DFT results

| Formula | Case | Method | Remark | 2D stress along the metal-oxygen chain axis (positive if tensile) [N/m] | 2D stress along the halogen-bridged axis (positive if tensile) [N/m] |
|---|---|---|---|---|---|
| single layer of NbOI2-type NbOBr2 | at +2% biaxial strain, relaxed from a polar start | r2SCAN+rVV10 | not checked against measurements | 2.00 | 1.49 |
| an NbOI2-type monolayer of NbOI2 | at +2% strain along the metal-oxygen chain axis with the other axis held, relaxed from a polar start | GGA-PBEsol | not checked against measurements | 1.57 | 0.11 |